DFT results

crystal; system; theory; remark; result
a-SiOCN containing 11 at.% H (Si₄₀O₄₀N₁₈C₁₀H₁₄ cell); reaction Si-C + H2S → Si-SH + H-C of one molecule with one Si-C bond, at one 1.88 Å bond picked as typical, with the attacked Si bonded to 2 O, 1 N and 1 C, and the leaving C to 4 Si at angles of 105°, 111° and 122° to the bond, with the molecule beside it, before it reacts; r2SCAN+rVV10; the glass is a bond-switching model; "internuclear distance r between the attacked silicon and the leaving carbon 1.88 Å; r(Si_attacked–S_molecule) 5.98 Å; distance d(S–H) between the molecule's S and the H being transferred 1.34 Å; C(leaving)–H(transferred) distance 4.77 Å"
low-k organosilicate glass (SiCOH) with a 1:3 CH3:Si ratio (Si₃₀C₁₀O₅₅H₃₀ supercell); reaction Si-CH3 + CH3OH → Si-OCH3 + CH4 of one molecule with one Si-CH3 bond, prior to cleavage of a single 1.84 Å Si–C bond chosen for a low-lying transition state, molecule next to it, target Si bearing 3 O and 1 C, departing C bearing 3 H and 1 Si at 110°, 111° and 112° to that bond; r2SCAN+rVV10; the glass is a bond-switching model; "internuclear distance r between the attacked silicon and the leaving carbon 1.83 Å; r(Si_attacked–O_molecule) 3.76 Å; distance d(O–H) between the molecule's O and the H being transferred 0.97 Å; C(leaving)–H(transferred) distance 2.95 Å"